At the ωB97X-D3(BJ) level, the reactant complex (RC) for the ligand-exchange reaction ZrF4 + SiH(CH3)3 → ZrHF3 + SiF(CH3)3 in the gas phase (singlet) shows a Zr-F internuclear distance for the bond broken in going from reactants to products of 1.92 Å, a Zr-F MBO (bond broken on reaction) of 0.87, a Si-H internuclear distance for the bond broken in going from reactants to products of 1.51 Å, a Si-H MBO (bond broken on reaction) of 0.75, a Zr-H bond distance (bond that forms during the reaction) of 2.23 Å and a Zr–H Mayer BO (bond made in the reaction) of 0.17.
At the ωB97X-D3(BJ) level, the pre-reactive complex in the gas-phase reaction of ZrF4 with HN(CH3)2 forming Zr(N(CH3)2)F3 and HF (singlet) shows a Zr-F internuclear distance for the bond broken in going from reactants to products of 1.93 Å, a Zr-F MBO (bond broken on reaction) of 0.86, a H-N internuclear distance for the bond broken in going from reactants to products of 1.02 Å, a H-N MBO (bond broken on reaction) of 0.95, a Zr-N bond distance (bond that forms during the reaction) of 2.42 Å and a Zr–N Mayer BO (bond made in the reaction) of 0.32.